First-principles data

1. Pd3PtCu in P21/m: r2SCAN magnetisation μ0M 0.22 T, spin polarization at the Fermi level -61 %
2. Co3Cr4(PO4)6 in P-1: r2SCAN+U electron occupation of the 3d subshell per cobalt atom 7.2, centre of gravity of the occupied Co 3d states with respect to the top of the valence band -2.62 eV, electron occupation of the 3d subshell per chromium atom 4.0, centre of gravity of the occupied Cr 3d states with respect to the top of the valence band -2.56 eV, electron occupation of the 3p subshell per phosphorus atom 1.0, centre of gravity of the occupied P 3p states with respect to the top of the valence band -6.07 eV
3. C8H10FN3O5 in P21: r2SCAN+rVV10 hole mass along the b-axis 14 m_e, hole mass mh at 10 degrees from [101] 14 m_e, hole mass mh at 27 degrees from [10−1] 20 m_e
4. C17H11N5O2 in P-1: r2SCAN+rVV10 shifted to the HSE06 gap computed blueshift of the absorption onset from the bandgap 0.05 eV, direct-transition absorption onset at α = 10 × 10⁴ cm⁻¹ 2.45 eV, 589 nm absorption coefficient due to k-conserving transitions 0.00 per μm, ideal solar conversion efficiency of a 0.5 micron thick PV cell without phonon-assisted absorption 15.2 %
5. CsRb(IO3)2 in Pm: r2SCAN effective hole mass along the ab-plane normal 0.70 m_e, hole mass along the b-axis 1.1 m_e, mh* (∥ a) 1.3 m_e
6. MnThSe3 in Cmcm: r2SCAN effective mass of electrons 1.10 m_e
7. Li2SrSbH in Cmcm: r2SCAN + spin-orbit coupling spin splitting ΔEVB 0.00 meV, linear spin-splitting coefficient for holes 0.00 eV Å, spin-orbit-induced spin splitting in the conduction band 0.00 meV, CB spin-splitting coefficient α 0.00 eV Å
8. Ag8Zn4Ga in C2/m: r2SCAN density of states at the Fermi level 0.26 per eV per atom